According to r2SCAN, tetragonal Y₂Pd₄Ga₃Ge (P4̄m2, tetragonal) has a L* value of 81, a colour parameter a* of 1, a CIE 1976 b* coordinate of 12 and a C* value in CIELAB color space of 12.

At the r2SCAN level, Sr2PdPt3Zn4 (P-4m2) shows a Fermi-level density of states of 0.31 per eV per atom.

According to r²SCAN+rVV10, monoclinic Cs₂BaPb₂S₄ (C2/m, monoclinic) has a hole effective mass along [010] of 0.71 m0, a hole band mass in a direction inclined at 12° to [100] of 1.3 m0 and a valence-band hole effective mass at an angle of 12° to the reciprocal axis c* of 7.2 m0.

According to HSE06, monoclinic Cs₃NpO₄(OH)₂·3H₂O (C2/c, monoclinic) has a calculated minimum direct band gap of 3.83 eV, a calculated Eg^SOC of 3.40 eV and a calculated min. direct gap (incl. SOC) of 3.40 eV.